Relaxed structures from a DFT study of Al on Si's site next to Al on Si's site in Si2N2O (Cmc21)

They can include metastable forms, forms that only their symmetry keeps from distorting, and reference structures, such as a clean host or a free molecule. Many lattices were held, and may come from another functional. Learned potentials proposed many of the starting structures, and made any amorphous part.

A supercell with the defect (2 Al, 64 N, 32 O and 62 Si atoms, charge +1, net moment 3 μB), relaxed in HSE06:
160
Lattice="4.4423 8.2515 -9.7118 -4.4423 -8.2515 -9.7118 -13.327 -2.7505 0" pbc="T T T"
N -1.94 -0.68 -18.67
Si -11.765 -3.578 -17.012
Si -7.306 -0.855 -16.985
Si -10.451 -0.825 -17.011
Si -1.579 -0.826 -16.995
O -8.879 -1.161 -16.772
O -13.334 -3.888 -16.742
N -11.388 -2.058 -16.271
N -6.375 -2.082 -16.24
N -2.502 -2.067 -16.243
N -6.947 0.656 -16.211
N -1.963 0.683 -16.241
Si -10.453 -4.684 -14.613
Si -7.319 -4.671 -14.564
Si -11.775 -1.922 -14.611
Si -6.007 -1.937 -14.564
Si -2.868 -1.919 -14.572
Si -10.462 0.837 -14.586
Si -1.586 0.839 -14.573
Si -7.322 0.809 -14.537
O -8.893 -4.332 -14.334
O -4.441 -1.604 -14.321
O -8.892 1.13 -14.3
O -0.009 1.17 -14.333
N -10.803 -6.205 -13.864
N -11.432 -3.455 -13.899
N -6.385 -3.439 -13.809
N -2.48 -3.416 -13.805
N -10.835 -0.684 -13.843
N -6.935 -0.698 -13.804
N -1.956 -0.669 -13.819
N -6.406 2.066 -13.807
N -2.509 2.078 -13.82
Si -10.453 -6.331 -12.194
Si -11.795 -3.637 -12.247
Si -10.4 -0.788 -12.199
Si -2.901 1.938 -12.152
Si -7.309 -6.325 -12.131
Si -5.996 -3.59 -12.14
Si -2.857 -3.573 -12.14
Si -7.283 -0.85 -12.13
Si -1.623 -0.8 -12.143
Si -6.037 1.924 -12.134
Si -1.573 4.66 -12.145
Si 1.568 4.668 -12.141
O -8.89 -6.623 -11.874
O -4.424 -3.903 -11.904
O -13.354 -3.789 -11.895
O -8.871 -1.179 -11.899
O -4.468 1.628 -11.911
O 0 4.334 -11.903
N -10.874 -4.823 -11.494
N -11.318 -2.109 -11.472
N -15.257 -7.562 -11.38
N -11.366 -7.577 -11.397
N -6.906 -4.828 -11.378
N -6.372 -2.086 -11.377
N -2.482 -2.072 -11.378
N -10.841 0.654 -11.378
N -6.93 0.66 -11.388
N -2.036 0.678 -11.385
N -6.416 3.426 -11.384
N -2.508 3.435 -11.385
N 1.952 6.169 -11.385
Si -11.801 -7.506 -9.751
Al -10.355 -4.646 -9.782
Si -16.194 -10.173 -9.718
Si -14.919 -7.412 -9.709
Si -6.004 -7.428 -9.718
Si -7.238 -4.655 -9.697
Si -5.992 -1.917 -9.707
Si -2.872 -1.908 -9.712
Al -11.839 -1.785 -9.683
Si -10.407 0.845 -9.694
Si -7.288 0.829 -9.715
Si -1.669 0.86 -9.715
Si -6.022 3.586 -9.718
Si -2.906 3.59 -9.715
Si -1.551 6.296 -9.721
Si 1.587 6.324 -9.71
O -13.327 -7.086 -9.456
O -4.435 -7.092 -9.487
O -4.432 -1.542 -9.483
O -8.845 1.235 -9.522
O -0.145 1.283 -9.517
O -4.464 3.98 -9.5
O 0.01 6.642 -9.468
O -8.766 -4.276 -9.395
N -11.365 -8.954 -8.957
N -15.265 -8.927 -8.968
N -6.905 -6.181 -8.959
N -6.278 -3.437 -8.957
N -2.505 -3.419 -8.954
N -6.957 -0.694 -8.962
N -1.957 -0.668 -8.955
N -6.341 2.059 -8.972
N -2.624 2.071 -8.955
N -6.961 4.817 -8.969
N -1.943 4.805 -8.957
N 1.965 4.821 -8.953
N -10.878 -6.252 -8.916
N -11.427 -3.427 -8.876
N -10.713 -0.634 -8.908
Si -7.297 -6.319 -7.302
Si -5.98 -3.582 -7.277
Si -2.864 -3.572 -7.279
Si -7.304 -0.842 -7.283
Si -1.597 -0.81 -7.287
Si -6.012 1.915 -7.293
Si -2.9 1.928 -7.27
Si -1.562 4.655 -7.285
Si 1.584 4.669 -7.281
Si -10.466 -6.352 -7.2
Si -11.776 -3.562 -7.179
Si -10.413 -0.804 -7.25
O -8.891 -6.654 -7.117
O -13.342 -3.908 -7.057
O -4.419 -3.923 -6.99
O -8.86 -1.176 -6.963
O -4.457 1.59 -6.97
O 0.01 4.339 -7.049
N -6.954 0.679 -6.553
N -6.387 3.432 -6.565
N -15.244 -7.561 -6.547
N -10.849 -4.834 -6.498
N -6.941 -4.814 -6.537
N -11.364 -2.053 -6.499
N -6.355 -2.07 -6.535
N -2.496 -2.064 -6.525
N -10.814 0.695 -6.501
N -1.947 0.693 -6.528
N -2.5 3.432 -6.524
Si -7.313 -4.666 -4.865
Si -6.002 -1.929 -4.862
Si -2.867 -1.919 -4.853
Si -7.31 0.815 -4.881
Si -1.577 0.836 -4.852
Si -10.462 -4.671 -4.819
Si -11.752 -1.898 -4.826
Si -10.443 0.843 -4.837
O -8.889 -4.351 -4.62
O -4.436 -1.604 -4.596
O -8.87 1.154 -4.591
O -0.002 1.161 -4.61
N -11.389 -3.423 -4.092
N -6.388 -3.432 -4.105
N -2.493 -3.434 -4.101
N -10.822 -0.666 -4.081
N -6.933 -0.688 -4.115
N -1.942 -0.679 -4.103
N -2.511 2.07 -4.096
Si -11.765 -3.573 -2.419
Si -10.445 -0.823 -2.416
Si -7.299 -0.845 -2.449
Si -1.579 -0.829 -2.43
O -13.335 -3.887 -2.181
O -8.869 -1.14 -2.171
N -11.369 -2.067 -1.673
N -6.376 -2.077 -1.678
N -1.96 0.672 -1.671
